With HSE, we obtain for the Ge_N defect in wurtzite AlN (charge +2, spin 3/2, about C3v symmetry, nucleus: Al with 4 N at 1.85 to 1.94 Å and 1 Al at 2.61 Å, 4.63 Å from the atom with the most spin, mean of 3 alike) (remark: the isotropic part lacks core polarization) an aluminum-27 A-tensor principal value closest to zero of 2.92 MHz, a ²⁷Al principal hyperfine constant Aii (middle in magnitude) of 3.09 MHz and a largest-magnitude principal value of the ²⁷Al hyperfine tensor of 5.30 MHz. With HSE, we obtain for Ga on Al's site in alpha-Al2O3 (R-3c) (charge +1, spin 1/2, about C1 symmetry, nucleus: Al with 6 O at 1.84 to 1.96 Å, 1.93 Å from the atom with the most spin) (remark: the isotropic part lacks core polarization) an aluminum-27 A-tensor principal value closest to zero of -11.4 MHz, a ²⁷Al principal hyperfine constant Aii (middle in magnitude) of -13.9 MHz and a largest-magnitude principal value of the ²⁷Al hyperfine tensor of -14.0 MHz.